{"formula": "SrGeTeO6(11-22) on a Ge2Sb2Te5(0001) substrate", "xc": "r2SCAN+rVV10", "work of separation per unit area [J m-2]": 0.31, "shortest interatomic distance across the interface [angstrom]": 3.03, "dipole potential step across the interface [eV]": 0.51}
{"formula": "Sr2B2O5(101) on a Si2N2O(110) substrate", "xc": "r2SCAN+rVV10", "work of separation per unit area [J m-2]": 2.03, "shortest interatomic distance across the interface [angstrom]": 1.68, "dipole potential step across the interface [eV]": -4.34}
{"formula": "Nb(100) on a Cu3Au(100) substrate", "xc": "r2SCAN+rVV10", "work of separation per unit area [J m-2]": 3.56, "shortest interatomic distance across the interface [angstrom]": 2.55, "ΔΦ (Nb relative to Cu3Au) [eV]": -0.96}
{"formula": "RbO(011) on a Mg2Ge(110) substrate", "xc": "r2SCAN+rVV10", "work of separation per unit area [J m-2]": 0.31, "shortest interatomic distance across the interface [angstrom]": 3.53, "dipole potential step across the interface [eV]": -1.78}
{"formula": "Au(111)/4H-structured SiC(11−20)", "xc": "r2SCAN+rVV10", "remark": "this method failed its lab check", "interface separation energy [J m-2]": 2.27, "work of adhesion (capped at twice the metal surface energy) [J m-2]": 2.27, "experiment": "Au on SiC: work of adhesion = 0.26 J/m² (1423 K, liquid metal)"}
{"formula": "Er(0001) on a cubic GeTe(100) substrate", "xc": "r2SCAN+rVV10", "remark": "this method failed a lab check: work of separation", "work of separation per unit area [J m-2]": 2.34}
{"formula": "InGa3N4(010) [wurtzite (11-20)] on a P(010) substrate", "xc": "r2SCAN+rVV10", "work of separation per unit area [J m-2]": 0.60, "shortest interatomic distance across the interface [angstrom]": 1.72, "dipole potential step across the interface [eV]": -0.13}
{"formula": "Rh(001)/CaF2(110)", "xc": "r2SCAN+rVV10", "remark": "this method failed a lab check: a work of adhesion's change between two substrates", "interface separation energy [J m-2]": 0.71, "work of adhesion (capped at twice the metal surface energy) [J m-2]": 0.71, "θc [°]": 140}
{"formula": "WN(0001) on a Ba3As2O8(0001) substrate", "xc": "r2SCAN+rVV10", "remark": "this method failed a lab check: work of separation", "work of separation per unit area [J m-2]": 0.85}
{"formula": "Ag(001)/NbC(001)", "xc": "r2SCAN+rVV10", "interface separation energy [J m-2]": 1.64, "work of adhesion (capped at twice the metal surface energy) [J m-2]": 1.64, "θc [°]": 74, "interfacial separation [angstrom]": 2.44}
{"formula": "Mo2C(101) on an InTe(110) substrate", "xc": "r2SCAN+rVV10", "work of separation per unit area [J m-2]": 2.22, "shortest interatomic distance across the interface [angstrom]": 2.38, "ΔΦ (Mo2C relative to InTe) [eV]": -0.41}
{"formula": "LaS(100) on a Pt(100) substrate", "xc": "r2SCAN+rVV10", "work of separation per unit area [J m-2]": 3.18, "shortest interatomic distance across the interface [angstrom]": 2.67, "ΔΦ (LaS relative to Pt) [eV]": -3.76}
{"formula": "Ta(110)/bixbyite-structured In2O3(110)", "xc": "r2SCAN+rVV10", "remark": "this method failed its lab check", "interface separation energy [J m-2]": 3.30, "work of adhesion (capped at twice the metal surface energy) [J m-2]": 3.30, "θc [°]": 81}
{"formula": "Pnma NiSi(111) on P63/mmc AuSn(0001)", "xc": "r2SCAN+rVV10", "work of separation per unit area [J m-2]": 2.27, "shortest interatomic distance across the interface [angstrom]": 2.39, "ΔΦ (NiSi relative to AuSn) [eV]": 0.04}
{"formula": "NbTe2(20-1) on a CuAl2(211) substrate", "xc": "r2SCAN+rVV10", "work of separation per unit area [J m-2]": 0.93, "shortest interatomic distance across the interface [angstrom]": 2.57, "ΔΦ (NbTe2 relative to CuAl2) [eV]": 0.81}
{"formula": "LuTaO4(11-1) on a CaBr2(100) substrate", "xc": "r2SCAN+rVV10", "work of separation per unit area [J m-2]": 0.44, "shortest interatomic distance across the interface [angstrom]": 2.28, "dipole potential step across the interface [eV]": -1.24}
{"formula": "CaAgP(10-10) on a SrZnO2(101) substrate", "xc": "r2SCAN+rVV10", "work of separation per unit area [J m-2]": 1.28, "shortest interatomic distance across the interface [angstrom]": 2.23, "dipole potential step across the interface [eV]": -0.02}
{"formula": "P63/mmc Ti2InN(0001) on Ibam SiSe2(010)", "xc": "r2SCAN+rVV10", "remark": "this method failed a lab check: work of separation", "work of separation per unit area [J m-2]": 2.91}
{"formula": "ZrW2(111) on a hexagonal BN(0001) substrate", "xc": "r2SCAN+rVV10", "remark": "this method failed a lab check: work of separation", "work of separation per unit area [J m-2]": 0.65}
{"formula": "Pd4Se(110) on a TaO2(100) substrate", "xc": "r2SCAN+rVV10", "work of separation per unit area [J m-2]": 1.57, "shortest interatomic distance across the interface [angstrom]": 2.11, "ΔΦ (Pd4Se relative to TaO2) [eV]": 0.34}
{"formula": "Mg3Nb6O11(0001) on an AlInN2(100) [wurtzite (11-20)] substrate", "xc": "r2SCAN+rVV10", "work of separation per unit area [J m-2]": 1.56, "shortest interatomic distance across the interface [angstrom]": 1.96, "dipole potential step across the interface [eV]": 0.04}
{"formula": "TiSb2(101) on an AgAuF4(110) substrate", "xc": "r2SCAN+rVV10", "remark": "this method failed a lab check: work of separation", "work of separation per unit area [J m-2]": 4.61}
{"formula": "hexagonal CdS(11-20) on a MgCN2(01-12) substrate", "xc": "r2SCAN+rVV10", "work of separation per unit area [J m-2]": 0.59, "shortest interatomic distance across the interface [angstrom]": 2.43, "dipole potential step across the interface [eV]": 0.70}
{"formula": "Al(100) on an YF3(010) substrate", "xc": "r2SCAN+rVV10", "remark": "this method failed a lab check: work of separation", "work of separation per unit area [J m-2]": 0.22}
{"formula": "Fm-3m Au(100) on P42/mnm CoF2(110)", "xc": "r2SCAN+rVV10", "remark": "this method failed a lab check: work of separation", "work of separation per unit area [J m-2]": 0.66}
{"formula": "TbMg(100) on a Ba2Nb5O9(001) substrate", "xc": "r2SCAN+rVV10", "work of separation per unit area [J m-2]": 2.38, "shortest interatomic distance across the interface [angstrom]": 2.28, "ΔΦ (TbMg relative to Ba2Nb5O9) [eV]": -0.20}
{"formula": "AgAlTe2(110) on a CuInTe2(110) substrate, lattice match 3", "xc": "r2SCAN+rVV10", "work of separation per unit interface area [J m-2]": 0.31, "shortest interatomic distance across the interface [angstrom]": 2.34, "potential energy step across the interfacial dipole layer [eV]": 0.07}
{"formula": "Ir(111)/WO2(100)", "xc": "r2SCAN+rVV10", "remark": "this method failed its lab check", "interface separation energy [J m-2]": 2.18, "work of adhesion (capped at twice the metal surface energy) [J m-2]": 2.18, "θc [°]": 105}
{"formula": "NdS(100) on a Sr2Ta2O7(010) substrate", "xc": "r2SCAN+rVV10", "remark": "this method failed a lab check: work of separation", "work of separation per unit area [J m-2]": 0.94}
{"formula": "LaRu2(111) on a NbIr(110) substrate", "xc": "r2SCAN+rVV10", "work of separation per unit area [J m-2]": 3.49, "shortest interatomic distance across the interface [angstrom]": 2.45, "ΔΦ (LaRu2 relative to NbIr) [eV]": -1.70}
{"formula": "NiAl(110)/polar orthorhombic hafnia-structured ZrO2(100)", "xc": "r2SCAN+rVV10", "remark": "this method failed a lab check: a work of adhesion's change between two substrates", "interface separation energy [J m-2]": 1.16, "work of adhesion (capped at twice the metal surface energy) [J m-2]": 1.16, "θc [°]": 115}
{"formula": "Ir(111)/Ta3N5(011)", "xc": "r2SCAN+rVV10", "remark": "this method failed its lab check", "interface separation energy [J m-2]": 1.91, "work of adhesion (capped at twice the metal surface energy) [J m-2]": 1.91, "θc [°]": 110}